DFT results

r²SCAN+rVV10 gives monoclinic WInOCl4 (C2/m, no. 12) (in the WInOBr4 lattice) (remark: doubtful: the average over energy may be far from the value at the Fermi level itself, and can even change the other way) a density of states within about 0.2 eV of the Fermi level of 0.843 states/eV per atom. PBEsol gives orthorhombic Mn2In (Cmcm, no. 63) (remark: not the ground state) a density of states within about 0.2 eV of the Fermi level of 0.806 states/eV per atom, a spin polarisation near the Fermi level of -7.85 % and a largest spin moment on one atom of 2.971 μB.